First-principles data

Q: What does r²SCAN give for a Ga atom (with a share of the trapped electrons; neighbours O at 1.89, 1.91 and 1.96 Å; nearest metal Ga at 2.49 Å; 2.65 Å from the defect) at interstitial H (charge -1; as a hydroxyl; nearest metals In at 2.3 Å, Ga at 2.5 Å, Ga at 2.6 Å, Ga at 2.7 Å and Zn at 3.0 Å) in amorphous mixed oxide of indium, gallium and zinc in the atomic proportions 2:3:1 (remark: such values missed their lab check; a learned potential made the glass; metals trap two of the electrons, and in HSE06 such forms are almost never as stable as charge +1; includes a lasting rearrangement of the glass)?
A: The C_Q(⁷¹Ga) is -22.9 MHz and the asymmetry ηQ of the quadrupole coupling tensor is 0.29.

Task: estimate the HSE06 on r²SCAN geometries result for a Ga atom (bonded to 4 O at 1.81 to 1.87 Å) (the 3rd highest in coupling of 3 such) in amorphous ternary oxide containing gallium and zinc in a mole ratio of 5 to 1 (defect-free, quenched sample 5) (remark: such values missed their lab check; a learned potential made the glass).
Answer: C_Q(⁷¹Ga) -16.1 MHz